When iron indium silicide (Fe3InSi2) (space group P6/mmm) is calculated with DFT-r2SCAN, the net magnetic moment μ is 0.0 μB per atom.
When indium tin oxide (In2SnO5) (space group Cmcm) is calculated with r2SCANh, the high-frequency relative permittivity is 3.68, the lowest zone-center optical phonon frequency is 90 cm⁻¹ and the highest zone-centre vibrational frequency including the LO shift is 780 cm⁻¹.
We ran r2SCANh on hexagonal delafossite CuYO2 and found that its computed direct band gap is 3.78 eV, its bandgap calculated with spin–orbit coupling (SOC) is 3.68 eV, its theoretical density is 5.02 g/cm^3 and its formation energy with respect to competing phases is 6 meV atom⁻¹. As measured, CuYO2 (phase not stated) has an optical gap of 3.5 eV.
When Li3AlMo2O14As2 (space group P-1) is calculated with DFT-HSE06, the computed direct band gap is 4.49 eV and the bandgap calculated with spin–orbit coupling (SOC) is 4.49 eV.